r²SCAN+D3(BJ) run on AlSiS (R-3m), -0.75% biaxial strain in the (0001) plane finished: strain energy = 1.264 meV per atom, average in-plane stress (tensile positive) = -1.262 GPa
r²SCAN run on Sr2AlNbO6 (Fm-3m, #225), -0.8% axial strain in the [110] direction finished: strain energy = 0.709 meV per atom, axial stress under uniaxial loading (tensile positive) = -2.415 GPa
GGA-PBEsol run on Rb2PdH6 (Fm-3m, #225), -0.8% axial strain in the [110] direction finished: strain energy = 0.064 meV per atom, axial stress under uniaxial loading (tensile positive) = -0.153 GPa
GGA-PBEsol run on Cs4AuCuAs2 (C2/m), -1.5% uniaxial strain along [100] finished: strain energy = 0.448 meV per atom, axial stress under uniaxial loading (tensile positive) = -0.272 GPa
GGA-PBEsol run on Ga2AlInAs3Sb (Cm), -1% biaxial strain in the (100) plane finished: strain energy = 2.194 meV per atom, average in-plane stress (tensile positive) = -1.404 GPa
vdW-DF3-opt1 run on HgMgSe2 (Pmc21, #26), under biaxial strain of +2.4% in the (001) plane finished: strain energy = 7.309 meV per atom, average in-plane stress (tensile positive) = 1.759 GPa
MS1 run on Cs2CdS2 (Ibam, #72), under biaxial strain of +0.8% in the (010) plane finished: strain energy = 0.371 meV per atom, average in-plane stress (tensile positive) = 0.294 GPa
GGA-PBEsol run on Cs3RbCu2P2 (Pm, #6), under biaxial strain of -3.6% in the (100) plane finished: strain energy = 3.941 meV per atom, average in-plane stress (tensile positive) = -0.534 GPa
MACE-MPA-0 (machine-learned potential) run on CoSi (Pnma, #62), under biaxial strain of +1.2% in the (001) plane finished: strain energy = 3.052 meV per atom, average in-plane stress (tensile positive) = 3.476 GPa
PET-OMAD-S (machine-learned potential) run on Co3NiSi8 (Pm-3m, #221), under biaxial strain of +4.5% in the (110) plane finished: strain energy = 40.88 meV per atom, average in-plane stress (tensile positive) = 9.991 GPa
rVV10 run on NaAcSbH (P-6m2, #187), -1% axial strain in the [0001] direction finished: strain energy = 0.591 meV per atom, axial stress under uniaxial loading (tensile positive) = -0.769 GPa
r²SCAN run on MgCd2ZnSO3 (Pm, #6), +0.8% axial strain in the [010] direction finished: strain energy = 0.262 meV per atom, axial stress under uniaxial loading (tensile positive) = 0.666 GPa
vdW-DF3-opt1 run on wurtzite ZnTe, +3.6% shear deformation between [1-100] and [11-20] finished: strain energy = 2.598 meV per atom, shearing stress = 0.817 GPa
GGA-PBEsol run on LaIrH6 (R-3m), +1.2% biaxial strain in the (11-20) plane finished: strain energy = 1.238 meV per atom, average in-plane stress (tensile positive) = 1.814 GPa
MACE-MPA-0 (machine-learned potential) run on SrGaN (P4/nmm, #129), -2% axial strain in the [100] direction finished: strain energy = 1.832 meV per atom, axial stress under uniaxial loading (tensile positive) = -1.527 GPa
rVV10 run on TlGaSSe (C2/m, #12), uniaxial ε_[100] = +3%, ε⊥ = 0 finished: strain energy = 4.956 meV per atom, axial stress under uniaxial loading (tensile positive) = 1.972 GPa